Simulation summary

formula; space group; method; free-carrier plasma energy without interband screening [eV]; minimum unscreened plasma energy over polarizations [eV]; first (lowest) plasmon energy [eV]; percentage of solar radiation absorbed by an opaque slab [%]; visible light transmittance of a 10 nm film [%]; spectral extent of optical hyperbolicity [eV]
Ca2Ir2GeSi; P4mm; r²SCAN; 3.62; 3.46; 14.76; 53; 32; 0.00